crystal; system; theory; remark; result
amorphous SiO₂ with 4.1 OH per 100 Å² of surface; "bis(cyclopentadienyl)ruthenium adsorbed on a full inhibitor layer of (dimethylamino)trimethylsilane (bound by SiMe3(NMe2) + H* → SiC3H9* + C2H7N; 2.8 per nm²), less one molecule per cell,, cell footprint 1.45 nm²"; transition-state theory on r²SCAN+rVV10; "not checked against measurements; one patch of a glass that a learned potential made; the slab has a lower form; with estimated vibrations"; "Arrhenius activation energy of molecular desorption at 250 °C 0.58 eV; log10 of the prefactor of molecular desorption in s⁻¹ at 250 °C 16.3; log10(k_des/s⁻¹) for molecular desorption at 150 °C 9.3; log10(k_des/s⁻¹) for molecular desorption at 250 °C 10.7; log10(k_des/s⁻¹) for molecular desorption at 350 °C 11.6"
bare Ru(0001) slab; "bis(ethylcyclopentadienyl)ruthenium adsorbed on a full inhibitor layer of trimethoxy(propyl)silane (bound by Si(nPr)(OMe)3 → SiC6H15O3* + ½ H2; 1.9 per nm²), cell footprint 1.57 nm²"; transition-state theory on rev-vdW-DF2//r²SCAN+rVV10; "not checked against measurements; with estimated vibrations"; "Arrhenius activation energy of molecular desorption at 250 °C 0.64 eV; log10(k_des/s⁻¹) for molecular desorption at 150 °C 10.6; log10(k_des/s⁻¹) for molecular desorption at 250 °C 12.1; log10(k_des/s⁻¹) for molecular desorption at 350 °C 13.1"
amorphous Al2O3 with 7.2 OH per nm²; benzaldehyde adsorbed, 1.11 nm² cell; transition-state theory on HSE06-D3(BJ)//r²SCAN+rVV10; "not checked against measurements; one patch of a glass that a learned potential made; the slab has a lower form"; "Arrhenius activation energy of molecular desorption at 250 °C 1.08 eV; log10(k_des/s⁻¹) for molecular desorption at 150 °C 4.9; log10(k_des/s⁻¹) for molecular desorption at 250 °C 7.4; log10(k_des/s⁻¹) for molecular desorption at 350 °C 9.1; log10(k_des/s⁻¹) for molecular desorption at 450 °C 10.2"
amorphous Si₃N₄ with 4.3×10¹⁴ cm⁻² NH₂ and 4.3×10¹⁴ cm⁻² NH; "RuO4 adsorbed on a full inhibitor layer of trichloro(propyl)silane (bound by Si(nPr)Cl3 + H* → SiC3H7Cl2* + HCl; 2.6 per nm²), cell footprint 1.16 nm²"; transition-state theory on HSE06-D3(BJ)//r²SCAN+rVV10; "not checked against measurements; one patch of a glass that a learned potential made; the slab has a lower form; with estimated vibrations"; "Arrhenius activation energy of molecular desorption at 250 °C 0.29 eV; log10(k_des/s⁻¹) for molecular desorption at 150 °C 12.0; log10(k_des/s⁻¹) for molecular desorption at 250 °C 12.6; log10(k_des/s⁻¹) for molecular desorption at 350 °C 13.1"
TiN(111) covered by a complete O layer continuing the N sublattice, with H on one third of the O atoms; "MoCl5 adsorbed on a full inhibitor layer of trimethoxy(propyl)silane (bound by Si(nPr)(OMe)3 + H* → SiC5H13O2* + CH4O; 1.8 per nm²), cell footprint 1.62 nm²"; transition-state theory on rev-vdW-DF2//r²SCAN+rVV10; "not checked against measurements; each molecule is taken to wait as the bound ion; the adsorbed precursor is ionized, so this holds only at about one per cell; with estimated vibrations"; "Arrhenius activation energy of molecular desorption at 400 °C 1.35 eV; log10(k_des/s⁻¹) for molecular desorption at 250 °C 3.8; log10(k_des/s⁻¹) for molecular desorption at 400 °C 6.7; log10(k_des/s⁻¹) for molecular desorption at 550 °C 8.5"
bare W(110); Mo(C6H6)2 adsorbed, 1.13 nm² cell; transition-state theory on rev-vdW-DF2//r²SCAN+rVV10; "this method missed its lab check on desorption; a structure isn't fully relaxed; crowded by its periodic images; the adsorbed molecule has a nearly broken bond"; "Arrhenius activation energy of molecular desorption at 250 °C 4.70 eV; log10(k_des/s⁻¹) for molecular desorption at 150 °C -36.8; log10(k_des/s⁻¹) for molecular desorption at 250 °C -26.0; log10(k_des/s⁻¹) for molecular desorption at 350 °C -18.8; log10(k_des/s⁻¹) for molecular desorption at 450 °C -13.6"
bare amorphous HfO2; "HfCl4 adsorbed on a full inhibitor layer of (dimethylamino)trimethylsilane (bound by SiMe3(NMe2) → SiC3H9* + C2H6N*; 0.8 per nm²), 1.19 nm² cell"; transition-state theory on ωB97M-V//r²SCAN+rVV10; "not checked against measurements; one patch of a glass that a learned potential made; with estimated vibrations"; "Arrhenius activation energy of molecular desorption at 250 °C 3.34 eV; log10(k_des/s⁻¹) for molecular desorption at 150 °C -22.6; log10(k_des/s⁻¹) for molecular desorption at 250 °C -15.0; log10(k_des/s⁻¹) for molecular desorption at 350 °C -9.9"
bare Mo(110) slab; isopropanol adsorbed, cell footprint 1.12 nm²; transition-state theory on optB88-vdW//r²SCAN+rVV10; not checked against measurements; "Arrhenius activation energy of molecular desorption at 250 °C 0.99 eV; log10(k_des/s⁻¹) for molecular desorption at 150 °C 5.0; log10(k_des/s⁻¹) for molecular desorption at 250 °C 7.3; log10(k_des/s⁻¹) for molecular desorption at 350 °C 8.8; log10(k_des/s⁻¹) for molecular desorption at 450 °C 9.9"
amorphous TiO2 with 4.1 OH per nm²; "tricarbonyl(trimethylenemethane)ruthenium adsorbed on a full inhibitor layer of acetic acid (bound by AcOH + OH* → C2H3O2* + H2O; 4.1 per nm²), 1.46 nm² cell"; transition-state theory on optB88-vdW//r²SCAN+rVV10; "not checked against measurements; one patch of a glass that a learned potential made; with estimated vibrations"; "Arrhenius activation energy of molecular desorption at 250 °C 0.87 eV; log10(k_des/s⁻¹) for molecular desorption at 150 °C 7.2; log10(k_des/s⁻¹) for molecular desorption at 250 °C 9.2; log10(k_des/s⁻¹) for molecular desorption at 350 °C 10.5"